Calculated properties

gaseous SbH(NiPr2) (name: (diisopropylamido)hydridoantimony) was studied in ωB97M-V//ωB97X-D3(BJ) (remark: not checked against measurements), where its adiabatic ionization energy equals 6.52 eV.

Within optB86b-vdW on r²SCAN geometries, a substitutional Ti impurity at the Al site (Ti(Al)) in cubic AuAl2 [Fm-3m] (remark: not checked against measurements) is found to have a solution energy (against bulk Ti and bulk Al) of 0.58 eV.

Within PBEsol on rescaled r²SCAN geometries, a freestanding 1.6-nm-thick (110)-oriented thin film of tetragonal Ta2Si [I4/mcm] (atomic layers: 15, termination: Ta on Si (both surfaces), as-cut outer layer spacing: 0.75 Å) (remark: not checked against measurements) is found to have an excess energy over the bulk crystal (0 K, surplus atoms referred to diamond Si) of 0.265 eV/atom and an excess energy per nominal surface area (0 K, surplus atoms referred to diamond Si) of 2.14 J/m².

interstitial H near the Ge(001)/HfO2 interface (0.5 Å into the Ge from interface 2, the lower (001) face of Ge against HfO2, bonded to 1 O at charge +1, bonded to 1 O at charge -1) was studied in HSE06 (remark: one site in one model), where its net spin moment (charge state 0) equals 1 μB, its length of the H atom's shortest bond, to Ge (charge state 0) equals 1.639 Å, its intrinsic atomic orbital (IAO) charge of the H atom (charge state 0) equals -0.05 e and its largest Hirshfeld spin of one atom, on Ge (charge state 0) equals 0.24 μB.

Within HSE06, a Co interstitial defect (Co(i)) in rhombohedral Pb2ZrTiO6 [R3m] (remark: a lower state may be missing; a further charge may be stable; this method missed its lab check) is found to have a highest stable charge of 5 e.

An O atom (bonded to 3 In and 1 Zn; 3.59 Å from the defect) at an O vacancy holding two H (charge +2; as one H on metal and a hydroxyl; the missing O was bonded to 4 In; nearest metals In at 2.1 Å, In at 2.3 Å, In at 2.3 Å, In at 2.7 Å and Zn at 3.7 Å) in amorphous In-Zn-O with In:Zn = 2:1 was studied in HSE06 on r²SCAN geometries (remark: such values missed their lab check; a learned potential made the glass), where its quadrupole coupling C_Q of ¹⁷O equals 1.11 MHz.

Within CCSD(T)//ωB97X-D3(BJ), the gas-phase dissociative electron attachment e⁻ + Mo(CO)(NH3) → Mo(NH3)⁻ (as loosely held pieces) + CO (remark: not checked against measurements) is found to have a thermochemical threshold energy at 0 K of 0.62 eV.

the reaction Ir(hfac)(CO)2* → Ir(hfac)(CO)* + CO* on Ir(111) precovered with 15.5 Zn per nm² (1.61 nm² cell, hfac: hexafluoroacetylacetonate) was studied in RPBE//rev-vdW-DF2 (remark: the reactant is unbound in this method, so this means little), where its activation barrier from the adsorbed reactant equals 1.46 eV.